LAK on r2SCAN geometries predicts that a Zn atom (bonded to 4 O at 1.95 to 2.07 Å) in amorphous InGaZnO4 with a low mass density of 4.75 g cm⁻³ (no defects, quench #3) (remark: such values missed their lab check; a learned potential made the glass) has an electric quadrupole interaction constant C_Q(⁶⁷Zn) of 19.0 MHz.